DFT results

| Crystal | Space group | Method | Calculated energy gap [eV] |
|---|---|---|---|
| Cu3AlTe4 | P-43m | hybrid DFT (HSE06) | 0.00 |
| SrScAsH2 | Cmcm | hybrid DFT (HSE06) | 0.31 |
| Sr2Ag9Zn6 | P6/mmm | DFT (r2SCAN) | 0.00 |
| Tl2CrUSe4 | P2/m | hybrid DFT (HSE06) | 0.00 |
| Cd3ZnTe4 | P-43m | r2SCAN+rVV10 | 1.29 |
| C14H10Cl3NO4 | C2 | hybrid DFT (HSE06) | 4.16 |
| ZrTiN2 | R-3m | hybrid DFT (HSE06) | 0.00 |
| CdS2O3·2H2O | P21/c | hybrid DFT (HSE06) | 4.82 |
| Co4AmO8 | C2/m | r2SCAN+U | 0.00 |
| C15H10N2OS | P-1 | hybrid DFT (HSE06) | 2.92 |
| cryolite-type Na3CuF6 | - | hybrid DFT (HSE06) | 4.26 |
| Ra2ReF8 | C2/m | hybrid DFT (HSE06) | 4.02 |